First-principles data

When a substitutionally disordered alloy of Cr0.5Ti0.5B2 (P6/mmm) is calculated with r2SCAN, the average sphere-integrated spin moment magnitude per Cr atom is 1.87 μB.